Calculated properties

Crystal & Space group & System & Functional & Remark & Result \\
\hline
C vacancy near the nitrided SiO$_2$/4H-SiC interfaces on both polar faces & - & 0.8 Å into the 4H-SiC from interface 2, the C face, (000-1), of 4H-SiC against nitrided SiO2, at a site bonded to 1 O + 3 Si & HSE06 & one site in one model; this method missed its lab check & effective correlation energy U (charge 0) 2.58 eV; effective correlation energy U (charge -1) 0.10 eV \\
F at the Σ11 (113)[1-10] symmetric tilt grain boundary in fcc Au & - & one solute atom per 0.71 nm² & PBEsol & only its sign in r2SCAN was checked against measurements & Rice-Wang change in the work of separation per solute atom (negative if embrittling) (solute left where the cleavage finds it) -0.88 eV \\
gaseous SiEt4 & - & name: tetraethylsilane & G0W0@ωB97X-D3(BJ)//ωB97X-D3(BJ) & - & binding energy of occupied level 1 (counted from the highest, with levels of like energy grouped) 10.1 eV; binding energy of occupied level 2 (counted from the highest, with levels of like energy grouped) 12.1 eV; binding energy of occupied level 3 (counted from the highest, with levels of like energy grouped) 12.5 eV; binding energy of occupied level 4 (counted from the highest, with levels of like energy grouped) 12.7 eV; binding energy of occupied level 5 (counted from the highest, with levels of like energy grouped) 13.0 eV; binding energy of occupied level 6 (counted from the highest, with levels of like energy grouped) 13.3 eV \\
wurtzite cadmium monosulfide & - & Pd$_{Cd}$ center, chemical potentials referenced to the elemental phases & r2SCAN+rVV10 with HSE06 band edges & not checked against measurements & formation energy with Fermi level in mid gap 2.58 eV; most stable charge with Fermi level in mid gap 0.00 e \\
HfCp(NMe2)3 adsorbed on bare θ-TaN(0001), ending in Ta & - & molecular adsorbate, areal density 1.12 nm⁻² & r2SCAN+rVV10 & this method missed its lab check; partly dissociated, with a bond stretched by over 18%; the surface is metastable, as it has a lower form & adsorption energy (negative if bound) -4.57 eV \\
Pt(CO) on Si-terminated PtSi(011) (cell axes b < a < c) pre-covered with 12.7 Pt/nm² & - & periodic surface cell of 1.58 square nanometres & optB88-vdW//rev-vdW-DF2 & the same calculation in rev-vdW-DF2 missed its lab check on clean surfaces; the surface itself rearranges; the layer rearranges into a lower form than its reference; the layer is metastable & formation energy (against Pt(s), CH4(g), H2O(g) and H2(g)) 1.01 eV; change in adsorption energy from the clean surface (positive if weaker) -0.11 eV \\
N on O's site near the interface of amorphous SiO2 on amorphous InGaZnO4 & - & 1.3 Å into the amorphous InGaZnO4 from interface 1 & r2SCAN & one site in one model; a metastable level in HSE06; the glass itself may hold the carrier; the same calculation in HSE06 missed its lab check & transition level above valence band of amorphous InGaZnO4 (+1/0) 0.33 eV; transition level above valence band of amorphous InGaZnO4 (0/-1) 1.31 eV \\
F-terminated α-Al$_2$O$_3$(0001) (10.2 F/nm²) & - & reaction Al* + THF(g) → Al(THF)* at a top Al atom (originally bonded to 3 F and 3 O), 1.37 nm² supercell with the surface rebuilt & r2SCAN+rVV10 & not checked against measurements; the surface has many rebuilt forms, and lower ones may exist & reaction energy of the ligand's uptake -2.32 eV \\
α-quartz germanium(IV) oxide & P3$_1$21 & Ag$_{Ge}$ center, chemical potentials referenced to the elemental phases & r2SCAN with HSE06 band edges & not checked against measurements & formation energy with Fermi level in mid gap 8.38 eV; most stable charge with Fermi level in mid gap -1 e \\
interstitial-type O defect near the interface of an orthorhombic HfO$_2$(100) layer on non-crystalline SiO$_2$ & - & a-SiO$_2$, 0.5 Å from interface 1, neighbours 1 Hf + 1 O at q = +1, 1 Hf + 1 Si at q = -2 & HSE06 & one site in one model; this method missed its lab check; includes rebonding & mass-weighted displacement ΔQ between the charge states (+1/-2) 11.7 amu^½ Å \\
diamond cubic Si & Fd-3m & Se on Si's site next to Zn on Si's site, charge +1, spin 1/2, about Cs symmetry, nucleus: Si with 4 Si at 2.36 to 2.37 Å, 3.82 Å from the atom with the most spin, mean of 2 alike & DD-PBE0 on HSE06 geometries & probably depends on the cell's size; the isotropic part lacks core polarization & isotropic ²⁹Si hyperfine coupling a -6.42 MHz; axial ²⁹Si hyperfine coupling b (A∥ = a + 2b) -3.91 MHz \\
bond-breaking step HCHO* → CH$_2$* + oxygen adatom on ruthenium (0001) with a preadsorbed CH$_2$CHCH$_2$ density of 2.9 nm⁻² & - & periodic surface cell of 1.02 square nanometres & r2SCAN+rVV10//rev-vdW-DF2 & the same calculation in rev-vdW-DF2 missed its lab check on clean surfaces' barriers & activation barrier from the adsorbed reactant 1.05 eV; reverse activation barrier from the separately adsorbed products 2.13 eV; energy of the transition state less that on the clean surface, both relative to the gas 0.02 eV \\